Within PBE0-D3(BJ)//ωB97X-D3(BJ), WOF4(g) + (CH3)3CNH2(g) → WO((CH3)3CNH)F3(g) + HF(g) (remark: the same calculation in ωB97M-V missed its lab check on activation energies) is found to have a H(TS) − H(separated reactants) at 298 K on the singlet (S = 0) surface of 20.2 kJ mol⁻¹.
Within CCSD(T)//ωB97X-D3(BJ), the gas-phase reaction between IrCl(CO)3 and SiH3 yielding Ir(CO)3 and SiH3Cl by abstraction (remark: the same calculation in ωB97M-V missed its lab check on activation energies; strong spin-orbit coupling is left out; its basis overbinds saddles with such heavy atoms, so the barrier is probably too low) is found to have an enthalpy of activation at 298 K (doublet pathway, from separated reactants) of -47.8 kJ mol⁻¹.
Within r2SCAN-D4//ωB97X-D3(BJ), the gas-phase reaction HfCp2Cl2 + cyclo[CH2SiH2CH2SiH2] → Hf(CH2SiH2CH2SiH2(cyclo[CHCHCHCHCH]))CpCl2 (second reactant: a molecular model of a carbosilane ring of two Si; surface modeled: a low-k organosilicate) (remark: not checked against measurements; another of the model's groups binds in the highest saddle, which may lie too low) is found to have a H(TS) − H(separated reactants) at 298 K on the singlet (S = 0) surface of 195.9 kJ mol⁻¹.
Within PBE0-D3(BJ)//ωB97X-D3(BJ), the protolytic cleavage of a ligand from HfCl4 by HN(CH3)2 yielding Hf(N(CH3)2)Cl3 and HCl in the gas phase (remark: the same calculation in ωB97M-V missed its lab check on activation energies; the saddle lies below the separated products) is found to have a H(TS) − H(separated reactants) at 298 K on the singlet (S = 0) surface of 51.7 kJ mol⁻¹.
Within PBE0-D3(BJ)//ωB97X-D3(BJ), gas-phase silyl group transfer between CrO2Cl2 and Si2Cl6 producing CrO2(SiCl3)Cl and SiCl4 (remark: not checked against measurements) is found to have a H(TS) − H(separated reactants) at 298 K on the singlet (S = 0) surface of 208.2 kJ mol⁻¹.
Within CCSD(T)//ωB97X-D3(BJ), the ligand-exchange pathway from GeH4 + AlI3 to GeH3I + AlHI2 in the gas phase (remark: not checked against measurements; its basis overbinds saddles with such heavy atoms, so the barrier is probably too low) is found to have a H(TS) − H(separated reactants) at 298 K on the singlet (S = 0) surface of 89.6 kJ mol⁻¹.
the gas-phase reaction between IrCl(CO)3 and SiCl3 yielding Ir(CO)3 and SiCl4 by abstraction was studied in PW6B95-D3(BJ)//ωB97X-D3(BJ) (remark: the same calculation in ωB97M-V missed its lab check on activation energies; strong spin-orbit coupling is left out), where its enthalpy of activation at 298 K (doublet pathway, from separated reactants) equals -55.8 kJ mol⁻¹.
the ligand-exchange pathway from MoOCl4 + Ga(CH3)3 to MoO(CH3)Cl3 + Ga(CH3)2Cl in the gas phase was studied in PBE0-D3(BJ)//ωB97X-D3(BJ) (remark: not checked against measurements), where its H(TS) − H(separated reactants) at 298 K on the singlet (S = 0) surface equals -6.8 kJ mol⁻¹.
Within ωB97M-V//ωB97X-D3(BJ), the gas-phase protolysis TaH3Cp2 + CH3SH → TaH3(CH3S)Cp + CpH (remark: this method missed its lab check on activation energies; part of the path wasn't followed, so the barrier may be higher) is found to have a H(TS) − H(separated reactants) at 298 K on the singlet (S = 0) surface of 176.8 kJ mol⁻¹.
Within ωB97M-V//ωB97X-D3(BJ), the gas-phase protolysis Pt(CH3O)(CH3)2Cp + CH3OH → Pt(CH3O)2(CH3)Cp + CH4 (remark: this method missed its lab check on activation energies; part of the path wasn't followed, so the barrier may be higher) is found to have a H(TS) − H(separated reactants) at 298 K on the singlet (S = 0) surface of 161.3 kJ mol⁻¹.
Within r2SCAN-D4//ωB97X-D3(BJ), the oxidative addition RhH(CO)3(g) + Si2H6(g) → RhH(SiH3)2(CO)3(g) (remark: the same calculation in ωB97M-V missed its lab check on activation energies) is found to have a H(TS) − H(separated reactants) at 298 K on the singlet (S = 0) surface of 8.2 kJ mol⁻¹.
the oxidative addition Ir(CH2CHCH2)(CO)2(g) + H2O(g) → IrH(CH2CHCH2)(OH)(CO)2(g) was studied in r2SCAN-D4//ωB97X-D3(BJ) (remark: the same calculation in ωB97M-V missed its lab check on activation energies), where its H(TS) − H(separated reactants) at 298 K on the singlet (S = 0) surface equals 118.5 kJ mol⁻¹.
Within PW6B95-D3(BJ)//ωB97X-D3(BJ), the gas-phase oxidative addition Ru(Me-amd)2(CO) + SiH2Cl2 → Ru(Me-amd)2(SiH2Cl)Cl(CO) (Me-amd: N,N'-dimethylacetamidinate) (remark: the same calculation in ωB97M-V missed its lab check on activation energies) is found to have a H(TS) − H(separated reactants) at 298 K on the singlet (S = 0) surface of -14.0 kJ mol⁻¹.
Within r2SCAN-D4//ωB97X-D3(BJ), the gas-phase reaction SiHCl3 + PH3 → PH2SiCl3 + H2 (remark: the same calculation in ωB97M-V missed its lab check on activation energies) is found to have a H(TS) − H(separated reactants) at 298 K on the singlet (S = 0) surface of 205.3 kJ mol⁻¹.
the gas-phase reaction BF2CH3 + HF → BF3 + CH4 was studied in r2SCAN-D4//ωB97X-D3(BJ) (remark: the same calculation in ωB97M-V missed its lab check on activation energies), where its H(TS) − H(separated reactants) at 298 K on the singlet (S = 0) surface equals 82.4 kJ mol⁻¹.
the gas-phase abstraction Rh(EtCp)(CO)2 + O → Rh(cyclo[C(CH2CH2)CHCHCHCH])(CO)2 + OH was studied in ωB97M-V//ωB97X-D3(BJ) (remark: this method missed its lab check on activation energies; the saddle lies below the separated products), where its TS enthalpy relative to isolated reactants (triplet surface, T = 298 K) equals -29.0 kJ mol⁻¹.
the ligand-exchange channel of the gas-phase Ta(CH3)3Cl2 + SiH3N(CH3)2 reaction leading to Ta(N(CH3)2)(CH3)3Cl + SiH3Cl was studied in PBE0-D3(BJ)//ωB97X-D3(BJ) (remark: not checked against measurements), where its H(TS) − H(separated reactants) at 298 K on the singlet (S = 0) surface equals 67.7 kJ mol⁻¹.
the gas-phase ligand exchange Al(CH3)2Cl + BCl3 → Al(CH3)Cl2 + BCl2CH3 was studied in r2SCAN-D4//ωB97X-D3(BJ) (remark: not checked against measurements), where its H(TS) − H(separated reactants) at 298 K on the singlet (S = 0) surface equals 4.4 kJ mol⁻¹.
the gas-phase ligand transfer SiH[N(CH3)2]3 + Zn(C2H5)2 → Si(CH2CH3)[N(CH3)2]3 + ZnH(C2H5) was studied in ωB97M-V//ωB97X-D3(BJ) (remark: not checked against measurements), where its H(TS) − H(separated reactants) at 298 K on the singlet (S = 0) surface equals 94.6 kJ mol⁻¹.
the gas-phase oxidative addition Ni(CO)3 + HF → NiHF(CO)3 was studied in PBE0-D3(BJ)//ωB97X-D3(BJ) (remark: the same calculation in ωB97M-V missed its lab check on activation energies), where its H(TS) − H(separated reactants) at 298 K on the singlet (S = 0) surface equals 162.1 kJ mol⁻¹.
the gas-phase reaction of Ir(hfac)(CO)2 with Si2H6 to give Ir(SiH3)2(hfac)(CO)2 (hfac: hexafluoroacetylacetonate) was studied in r2SCAN-D4//ωB97X-D3(BJ) (remark: the same calculation in ωB97M-V missed its lab check on activation energies), where its H(TS) − H(separated reactants) at 298 K on the singlet (S = 0) surface equals 68.9 kJ mol⁻¹.
the gas-phase reaction between CrO2Cl2 and CH3 yielding CrO2Cl and CH3Cl by abstraction was studied in PW6B95-D3(BJ)//ωB97X-D3(BJ) (remark: the same calculation in ωB97M-V missed its lab check on activation energies), where its enthalpy of activation at 298 K (doublet pathway, from separated reactants) equals -10.8 kJ mol⁻¹.
the oxidative addition CoCl2(g) + H2O(g) → CoH(OH)Cl2(g) was studied in PBE0-D3(BJ)//ωB97X-D3(BJ) (remark: the same calculation in ωB97M-V missed its lab check on activation energies), where its enthalpy of activation at 298 K (doublet pathway, from separated reactants) equals 259.3 kJ mol⁻¹.
the gas-phase reaction Hf(CH3O)(MeCp)2(CH3) + SiH3NHSiH3 → Hf(N(SiH3)2)(CH3O)(MeCp)2 + CH4 (second reactant: a molecular model of an imide bridge; surface modeled: silicon nitride) was studied in r2SCAN-D4//ωB97X-D3(BJ) (remark: not checked against measurements), where its H(TS) − H(separated reactants) at 298 K on the singlet (S = 0) surface equals 64.0 kJ mol⁻¹.
Within PW6B95-D3(BJ)//ωB97X-D3(BJ) (ωB97X-V for some structures), gas-phase silyl group transfer between WOF4 and SiH2Cl2 producing WO(SiHCl2)F3 and HF (remark: not checked against measurements) is found to have a H(TS) − H(separated reactants) at 298 K on the singlet (S = 0) surface of 199.0 kJ mol⁻¹.
Within PW6B95-D3(BJ)//ωB97X-D3(BJ), the vapor-phase reaction of NiCl2(TMEDA) with SiH(CH3)3 to form NiHCl(TMEDA) and SiCl(CH3)3 (tmeda: tetramethylethylenediamine) (remark: not checked against measurements) is found to have a TS enthalpy relative to isolated reactants (triplet surface, T = 298 K) of 75.2 kJ mol⁻¹.
the gas-phase reaction Ti(CH3O)2F2 + CH3OH → Ti(CH3O)3F + HF was studied in ωB97M-V//ωB97X-D3(BJ) (remark: this method missed its lab check on activation energies; the saddle lies below the separated products), where its H(TS) − H(separated reactants) at 298 K on the singlet (S = 0) surface equals 16.4 kJ mol⁻¹.
the oxidative addition CoH(PF3)3(g) + CH3CH2I(g) → CoH(C2H5)I(PF3)3(g) was studied in ωB97M-V//ωB97X-D3(BJ) (remark: this method missed its lab check on activation energies; backside and radical paths weren't searched), where its H(TS) − H(separated reactants) at 298 K on the singlet (S = 0) surface equals 45.1 kJ mol⁻¹.
Within PBE0-D3(BJ)//ωB97X-D3(BJ), the gas-phase reaction CrO2Cl2 + HN(CH3)2 → CrO2(N(CH3)2)Cl + HCl (remark: the same calculation in ωB97M-V missed its lab check on activation energies) is found to have a H(TS) − H(separated reactants) at 298 K on the singlet (S = 0) surface of 19.2 kJ mol⁻¹.
Within CCSD(T)//ωB97X-D3(BJ), the ligand-exchange pathway from RhCl3 + SiH2I2 to RhCl2I + SiH2ClI in the gas phase (remark: not checked against measurements; a ground state's spin is unsure; a lower saddle may exist; its basis overbinds saddles with such heavy atoms, so the barrier is probably too low) is found to have a TS enthalpy relative to isolated reactants (triplet surface, T = 298 K) of -41.7 kJ mol⁻¹.
the gas-phase reaction TaClI4 + HCl → TaCl2I3 + HI was studied in PW6B95-D3(BJ)//ωB97X-D3(BJ) (remark: the same calculation in ωB97M-V missed its lab check on activation energies), where its H(TS) − H(separated reactants) at 298 K on the singlet (S = 0) surface equals 10.8 kJ mol⁻¹.
the gas-phase reaction AlH(CH3)2 + PH3 → Al(CH3)2(PH2) + H2 was studied in CCSD(T)//ωB97X-D3(BJ) (remark: the same calculation in ωB97M-V missed its lab check on activation energies), where its H(TS) − H(separated reactants) at 298 K on the singlet (S = 0) surface equals 67.5 kJ mol⁻¹.